Calculated properties

oxygen vacancy (V_O) in amorphous gallium zinc oxide with Ga:Zn = 1:5, 150-atom sample no. 7; HISS + transition-state theory with r2SCAN prefactors (remark: a learned potential made the glass; not checked against measurements; corrected for the glass's own relaxation); log10 of the effective defect diffusivity in cm²/s at 100 °C, Fermi level at the conduction band minimum, including trapping at charge 0: -27.1; log10 of the effective defect diffusivity in cm²/s at 200 °C, Fermi level at the conduction band minimum, including trapping at charge 0: -21.7; log10 of the effective defect diffusivity in cm²/s at 300 °C, Fermi level at the conduction band minimum, including trapping at charge 0: -18.2; log10 of the effective defect diffusivity in cm²/s at 400 °C, Fermi level at the conduction band minimum, including trapping at charge 0: -15.7
interstitial H in amorphous InGaZnO4 of low density (5.53 g/cm³), mean over samples; r2SCAN + transition-state theory (remark: a learned potential made the glass; the activation energy is too high, to judge by measurements); log10 of the defect diffusion coefficient in cm²/s for charge state +1 at 100 °C: -18.8; log10 of the defect diffusion coefficient in cm²/s for charge state +1 at 200 °C: -15.2; log10 of the defect diffusion coefficient in cm²/s for charge state +1 at 300 °C: -12.9; log10 of the defect diffusion coefficient in cm²/s for charge state +1 at 400 °C: -11.2
H interstitial in 2:1:1 (In:Ga:Zn) amorphous In-Ga-Zn oxide, 171-atom sample no. 7; r2SCAN + transition-state theory (remark: a learned potential made the glass; the activation energy is too high, to judge by measurements); log10 of the defect diffusion coefficient in cm²/s for charge state +1 at 100 °C: -16.3; log10 of the defect diffusion coefficient in cm²/s for charge state +1 at 200 °C: -13.0; log10 of the defect diffusion coefficient in cm²/s for charge state +1 at 300 °C: -10.9; log10 of the defect diffusion coefficient in cm²/s for charge state +1 at 400 °C: -9.4
H interstitial in 1:4:1 (In:Ga:Zn) amorphous In-Ga-Zn oxide, 174-atom sample no. 6; HSE06 + transition-state theory with r2SCAN prefactors (remark: a learned potential made the glass; the activation energy is too high, to judge by measurements); log10 of the defect diffusion coefficient in cm²/s for charge state +1 at 100 °C: -21.0; log10 of the defect diffusion coefficient in cm²/s for charge state +1 at 200 °C: -16.7; log10 of the defect diffusion coefficient in cm²/s for charge state +1 at 300 °C: -14.0; log10 of the defect diffusion coefficient in cm²/s for charge state +1 at 400 °C: -12.0
oxygen vacancy (V_O) in amorphous gallium zinc oxide with Ga:Zn = 5:1, mean over samples; HSE06 + transition-state theory with r2SCAN prefactors (remark: a learned potential made the glass; not checked against measurements); log10 of the defect diffusion coefficient in cm²/s for charge state +2 at 100 °C: -23.2; log10 of the defect diffusion coefficient in cm²/s for charge state +2 at 200 °C: -18.5; log10 of the defect diffusion coefficient in cm²/s for charge state +2 at 300 °C: -15.5; log10 of the defect diffusion coefficient in cm²/s for charge state +2 at 400 °C: -13.5
V_O defect in amorphous In-Ga-Zn oxide, In/Ga/Zn = 10/1/1, 177-atom sample no. 6; r2SCAN + transition-state theory (remark: a learned potential made the glass; not checked against measurements; corrected for the glass's own relaxation); log10 of the defect diffusion coefficient in cm²/s for charge state +2 at 100 °C: -15.1; log10 of the defect diffusion coefficient in cm²/s for charge state +2 at 200 °C: -12.0; log10 of the defect diffusion coefficient in cm²/s for charge state +2 at 300 °C: -10.1; log10 of the defect diffusion coefficient in cm²/s for charge state +2 at 400 °C: -8.8
H interstitial in amorphous In-Ga-O (In:Ga = 1:2), 180-atom sample no. 2; DD-PBE0 + transition-state theory with r2SCAN prefactors (remark: a learned potential made the glass; the activation energy is too high, to judge by measurements); log10 of the defect diffusion coefficient in cm²/s for charge state +1 at 100 °C: -18.6; log10 of the defect diffusion coefficient in cm²/s for charge state +1 at 200 °C: -14.9; log10 of the defect diffusion coefficient in cm²/s for charge state +1 at 300 °C: -12.5; log10 of the defect diffusion coefficient in cm²/s for charge state +1 at 400 °C: -10.8
oxygen vacancy (V_O) in amorphous indium gallium oxide with In:Ga = 3:1, 180-atom sample no. 4; DD-PBE0 + transition-state theory with r2SCAN prefactors (remark: a learned potential made the glass; not checked against measurements; the highest saddle's energy is only estimated; corrected for the glass's own relaxation; a lower path may be missing); log10 of the defect diffusion coefficient in cm²/s for charge state +2 at 100 °C: -16.9; log10 of the defect diffusion coefficient in cm²/s for charge state +2 at 200 °C: -13.8; log10 of the defect diffusion coefficient in cm²/s for charge state +2 at 300 °C: -11.7; log10 of the defect diffusion coefficient in cm²/s for charge state +2 at 400 °C: -10.3
H interstitial in amorphous In-Zn-O (In:Zn = 1:5), 150-atom sample no. 2; DD-PBE0 + transition-state theory with r2SCAN prefactors (remark: a learned potential made the glass; the activation energy is too high, to judge by measurements); log10 of the defect diffusion coefficient in cm²/s for charge state +1 at 100 °C: -18.2; log10 of the defect diffusion coefficient in cm²/s for charge state +1 at 200 °C: -14.6; log10 of the defect diffusion coefficient in cm²/s for charge state +1 at 300 °C: -12.3; log10 of the defect diffusion coefficient in cm²/s for charge state +1 at 400 °C: -10.7
oxygen vacancy (V_O) in amorphous indium zinc oxide with In:Zn = 5:1, 174-atom sample no. 1; r2SCAN + transition-state theory (remark: a learned potential made the glass; not checked against measurements); log10 of the effective defect diffusivity in cm²/s at 100 °C, Fermi level at the conduction band minimum, including trapping at charge 0: -19.0; log10 of the effective defect diffusivity in cm²/s at 200 °C, Fermi level at the conduction band minimum, including trapping at charge 0: -15.5; log10 of the effective defect diffusivity in cm²/s at 300 °C, Fermi level at the conduction band minimum, including trapping at charge 0: -13.2; log10 of the effective defect diffusivity in cm²/s at 400 °C, Fermi level at the conduction band minimum, including trapping at charge 0: -11.6
H interstitial in 4:2:3 (In:Ga:Zn) amorphous In-Ga-Zn oxide, 168-atom sample no. 3; DD-PBE0 + transition-state theory with r2SCAN prefactors (remark: a learned potential made the glass; the activation energy is too high, to judge by measurements; corrected for the glass's own relaxation); log10 of the effective defect diffusivity in cm²/s at 100 °C, Fermi level at the conduction band minimum, including trapping at charge -1: -19.6; log10 of the effective defect diffusivity in cm²/s at 200 °C, Fermi level at the conduction band minimum, including trapping at charge -1: -15.7; log10 of the effective defect diffusivity in cm²/s at 300 °C, Fermi level at the conduction band minimum, including trapping at charge -1: -13.1; log10 of the effective defect diffusivity in cm²/s at 400 °C, Fermi level at the conduction band minimum, including trapping at charge -1: -11.3
H interstitial in amorphous In-Zn-O (In:Zn = 1:3), 153-atom sample no. 3; r2SCAN + transition-state theory (remark: a learned potential made the glass; the activation energy is too high, to judge by measurements); log10 of the defect diffusion coefficient in cm²/s for charge state +1 at 100 °C: -20.3; log10 of the defect diffusion coefficient in cm²/s for charge state +1 at 200 °C: -16.2; log10 of the defect diffusion coefficient in cm²/s for charge state +1 at 300 °C: -13.5; log10 of the defect diffusion coefficient in cm²/s for charge state +1 at 400 °C: -11.6